DFT results

Within MACE-MPA-0 (machine-learned potential), Sn3N4 in I-43d (under 20 GPa) is found to have an enthalpy with the P63/m phase taken as zero of -327.5 meV/atom.
Within SevenNet-0+D3(BJ) (machine-learned potential), willemite-II Si3N4 in I-43d (at 15 GPa) is found to have an enthalpy with the P63/m phase taken as zero of -9.810 meV/atom.